Calculated properties

reaction Ni(tmeda)Cl2* → Ni(tmeda)Cl* + Cl* on Al/Ni-terminated NiAl(110) precovered with 5.5 C2H5 per nm², 1.64 nm² cell, tmeda: tetramethylethylenediamine
functional: harmonic transition-state theory on RPBE//rev-vdW-DF2
remark: the layer has a lower arrangement that the search missed; the saddle has no imaginary mode on a rigid slab; the layer rearranges into a higher form than its reference, and a lower one may exist; the search may have missed a lower arrangement of the layer; may be too fast, as any rise to the separated fragments isn't counted; may be bound too weakly, as this method favours another spin; the reactant is unbound in this method, so this means little
log10 of the forward rate constant in s⁻¹ at 200 °C: 11.2
log10 of the forward rate constant in s⁻¹ at 300 °C: 11.5
log10 of the forward rate constant in s⁻¹ at 400 °C: 11.7